Computed values

the gas-phase dissociative electron attachment e⁻ + In(allyl)Me2 → InMe2 + allyl⁻ by B2GP-PLYP-D3(BJ)//ωB97X-D3(BJ) (remark: not checked against measurements) → thermochemical threshold at 0 K 1.63 eV
gas-phase electron-impact dissociative ionization MoO2Br2 + e⁻ → O⁺ + MoOBr2 + 2e⁻ by B2GP-PLYP-D3(BJ)//ωB97X-D3(BJ) (remark: not checked against measurements) → thermochemical threshold at 0 K 20.06 eV
electron attachment to an isolated Mg(CF3)2 molecule with dissociation into neutral Mg(CF3) and the CF3⁻ anion by ωB97M-V//ωB97X-D3(BJ) (remark: not checked against measurements) → thermochemical threshold at 0 K 1.04 eV
gas-phase dissociative ionization e⁻ + GeMeEt → GeMe⁺ + C2H5 + 2 e⁻ by r2SCAN-D4//ωB97X-D3(BJ) (remark: not checked against measurements) → thermochemical threshold at 0 K 9.46 eV
gas-phase ion-pair formation e⁻ + AlCpH2 → AlH2⁺ + Cp⁻ + e⁻ by CCSD(T)//ωB97X-D3(BJ) (remark: not checked against measurements) → thermochemical threshold at 0 K 8.70 eV
gas-phase dissociative electron attachment e⁻ + AsMe2 → AsMe⁻ + CH3 by B2GP-PLYP-D3(BJ)//ωB97X-D3(BJ) (remark: not checked against measurements) → thermochemical threshold at 0 K 1.82 eV
dissociative electron ionisation of isolated Pt(CO)2(PH3) (products: Pt(CO)2, PH3⁺, 2 e⁻) by ωB97M-V//ωB97X-D3(BJ) (remark: not checked against measurements) → thermochemical threshold at 0 K 10.74 eV
the gas-phase ion-pair formation e⁻ + MoCl(OMe) → Mo(OMe)⁺ + Cl⁻ + e⁻ by ωB97M-V//ωB97X-D3(BJ) (remark: not checked against measurements) → thermochemical threshold at 0 K 7.86 eV
gas-phase dissociative electron attachment e⁻ + tBuCOOH → (CH3)2CC(O)OH⁻ + CH3, parent molecule: pivalic acid by r2SCAN-D4//ωB97X-D3(BJ) (remark: not checked against measurements) → thermochemical threshold at 0 K 1.69 eV
the gas-phase ion-pair formation e⁻ + Zr(tBu)Cl3 → Zr(tBu)Cl2⁺ + Cl⁻ + e⁻ by r2SCAN-D4//ωB97X-D3(BJ) (remark: not checked against measurements) → thermochemical threshold at 0 K 8.03 eV
the gas-phase dissociative electron attachment e⁻ + CFCl2I → CFCl2 + I⁻ by PBE0-D3(BJ)//ωB97X-D3(BJ) (remark: not checked against measurements) → thermochemical threshold at 0 K -1.19 eV
gas-phase dissociative electron attachment e⁻ + Rh(iPr-amd)(CO) → Rh(CO) + iPr-amd⁻, iPr-amd: N,N'-diisopropylacetamidinato by r2SCAN-D4//ωB97X-D3(BJ) (remark: not checked against measurements) → thermochemical threshold at 0 K 1.58 eV
gas-phase dissociative ionization e⁻ + Si(NMe2)(OMe) → Si(OMe)⁺ + NMe2 + 2 e⁻ by r2SCAN-D4//ωB97X-D3(BJ) (remark: not checked against measurements) → thermochemical threshold at 0 K 10.10 eV
gas-phase dissociative ionization e⁻ + Ir(MeCp)(chd) → Ir(MeCp) + chd⁺ + 2 e⁻, chd: 1,3-cyclohexadiene by PBE0-D3(BJ)//ωB97X-D3(BJ) (remark: not checked against measurements) → thermochemical threshold at 0 K 12.75 eV
gas-phase dissociative ionization e⁻ + Hf(MeCp)(NMe2)2 → Hf(MeCp)(NMe2) + NMe2⁺ + 2 e⁻ by r2SCAN-D4//ωB97X-D3(BJ) (remark: not checked against measurements; a ground state's spin is unsure; the ion is taken intact, though it has a lower isomer) → thermochemical threshold at 0 K 12.51 eV
gas-phase DEA reaction IrH(PF3) + e⁻ → Ir(PF3)⁻ + H by PBE0-D3(BJ)//ωB97X-D3(BJ) (remark: not checked against measurements; a ground state's spin is unsure) → thermochemical threshold at 0 K 1.54 eV
gas-phase DEA reaction SiHCl2Br + e⁻ → SiHCl2 + Br⁻ by ωB97M-V//ωB97X-D3(BJ) (remark: not checked against measurements) → thermochemical threshold at 0 K 0.73 eV
the gas-phase ion-pair formation e⁻ + YCl2I → YCl2⁺ + I⁻ + e⁻ by CCSD(T)//ωB97X-D3(BJ) (remark: not checked against measurements) → thermochemical threshold at 0 K 7.52 eV
gas-phase electron-impact dissociative ionization e + InCl2(OH) → InCl(OH)⁺ + Cl + 2e by r2SCAN-D4//ωB97X-D3(BJ) (remark: not checked against measurements) → thermochemical threshold at 0 K 11.67 eV
the gas-phase ion-pair formation e⁻ + BCl2(AsH3) → BCl2⁻ + AsH3⁺ + e⁻ by PBE0-D3(BJ)//ωB97X-D3(BJ) (remark: not checked against measurements) → thermochemical threshold at 0 K 9.09 eV
gas-phase dissociative electron attachment e⁻ + HfCl2(OtBu) → HfCl2⁻ + OtBu by B2GP-PLYP-D3(BJ)//ωB97X-D3(BJ) (remark: not checked against measurements) → thermochemical threshold at 0 K 4.21 eV
the gas-phase dissociative ionization e⁻ + Sn(NCO)4 → Sn(NCO)3⁺ + NCO + 2 e⁻ by r2SCAN-D4//ωB97X-D3(BJ) (remark: not checked against measurements) → thermochemical threshold at 0 K 12.00 eV
the gas-phase dissociative ionization e⁻ + Mn(CO) → Mn⁺ + CO + 2 e⁻ by ωB97M-V//ωB97X-D3(BJ) (remark: not checked against measurements) → thermochemical threshold at 0 K 7.57 eV
gas-phase dissociative ionization e⁻ + InCl3(NCMe) → InCl3 + MeCN⁺ + 2 e⁻, NCMe: acetonitrile by r2SCAN-D4//ωB97X-D3(BJ) (remark: not checked against measurements) → thermochemical threshold at 0 K 12.63 eV